Calculated properties

Calculations on Hf3ZrCN3 (R3m) with PBE yield an average DOS within approximately ±0.4 eV of the Fermi level of 0.267 states/eV per atom.